Computed values

reaction Al(CH3CH(CH2)CH3)* → Al* + CH3CH(CH2)CH3* on Al-terminated θ-CuAl2(001) by r2SCAN+rVV10//rev-vdW-DF2 (remark: this method puts whole depositions too far uphill) => energy change of the surface reaction, each species adsorbed on its own -0.03 eV